Ca2FeNbO6 (P21/c)
functional: DFT-r2SCAN
wavenumber of the lowest optical phonon at the Γ point: 105 1/cm

ScMoO4 (scandium molybdenum oxide) (#60)
functional: DFT-r2SCAN
wavenumber of the lowest optical phonon at the Γ point: 98 1/cm

copper metavanadate (CuV2O6) (#2)
functional: r2SCAN+U
wavenumber of the lowest optical phonon at the Γ point: 104 1/cm

strontium hexahydroxocuprate(II) (Sr2Cu(OH)6) (#14)
functional: r2SCAN+U
wavenumber of the lowest optical phonon at the Γ point: 93 1/cm

Sr3Cu2O4Cl2 (#139)
functional: DFT-r2SCAN
wavenumber of the lowest optical phonon at the Γ point: 68 1/cm

ordered Hg0.25Zn0.75Te (#31)
functional: r2SCAN+rVV10
wavenumber of the lowest optical phonon at the Γ point: 26 1/cm
highest zone-centre vibrational frequency including the LO shift: 202 1/cm

defect chalcopyrite HgIn2Te4
functional: r2SCAN+rVV10
wavenumber of the lowest optical phonon at the Γ point: 37 1/cm
highest zone-centre vibrational frequency including the LO shift: 184 1/cm
largest principal static dielectric constant: 14.1

Ba2V3O9 (barium vanadium oxide) (#4)
functional: r2SCAN+U
wavenumber of the lowest optical phonon at the Γ point: 45 1/cm

CaLaFeMoO6 (Pc)
functional: r2SCAN+U
wavenumber of the lowest optical phonon at the Γ point: 92 1/cm

Gd3GaS6 (gadolinium gallium sulfide) (#36)
functional: DFT-r2SCAN
wavenumber of the lowest optical phonon at the Γ point: 68 1/cm

Gd3YO6 (R-3)
functional: DFT-r2SCAN
wavenumber of the lowest optical phonon at the Γ point: 77 1/cm

gittinsite (CaZrSi2O7)
functional: r2SCAN+rVV10
wavenumber of the lowest optical phonon at the Γ point: 87 1/cm
highest zone-centre vibrational frequency including the LO shift: 1106 1/cm